Computed values

* (010) MgBeSe₂ surface [Cm, No. 8], 3.8-Å-thick slab: DFT (PBEsol) γ_surf 0.38 J/m^2
* (110) Fe₃Co₃Ni surface [I4mm, No. 107], 5.2-Å-thick slab: EAM (force field) γ_surf 1.82 J/m^2
* (110) MgSc₅Pt₄ surface [P4/mmm, No. 123], 9.4-Å-thick slab: PET-MAD-S 1.6 (machine-learned potential) γ_surf 1.16 J/m^2
* (100) Na₃AuO₂ surface [P4₂/mnm, No. 136], 9.7-Å-thick slab: MACE-MPA-0 (machine-learned potential) γ_surf 0.52 J/m^2
* (110) Hf₂NbCN₂ surface [I4mm, No. 107], 6.7-Å-thick slab: HSE06 hybrid DFT (remark: doubtful: it includes the strain energy of another functional's geometry) γ_surf 1.55 J/m^2
* (110) CaIrGaSn surface [Cmc2₁, No. 36], 11.8-Å-thick slab: HSEsol+SOC (remark: doubtful: it includes the strain energy of another functional's geometry) γ_surf 1.35 J/m^2
* (100) ordered RbCl₀.₈I₀.₂ surface [C2/m, No. 12], 6.8-Å-thick slab: DFT-LDA (remark: doubtful: it includes the strain energy of another functional's geometry) γ_surf 0.46 J/m^2
* (001) Ru₃Rh₂CoAl₆ surface [Immm, No. 71], 6.3-Å-thick slab: MACE-MPA-0 (machine-learned potential) γ_surf 2.14 J/m^2